Simulation summary

| Compound | Case | Method | Remark | Isotropic ⁸⁹Y hyperfine coupling a [MHz] | Axial ⁸⁹Y hyperfine coupling b (A∥ = a + 2b) [MHz] |
|---|---|---|---|---|---|
| bixbyite O3Y2 | Al–N complex (Al_Y–N_O), charge +2, spin 1/2, on the Y site with 6 O at a mean 2.28 Å, about C1 symmetry, nucleus: Y with 6 O at 2.19 to 2.44 Å, 3.35 Å from the atom with the most spin | r2SCAN on HSE06 geometries | the isotropic part lacks core polarization | -6.96 | -0.95 |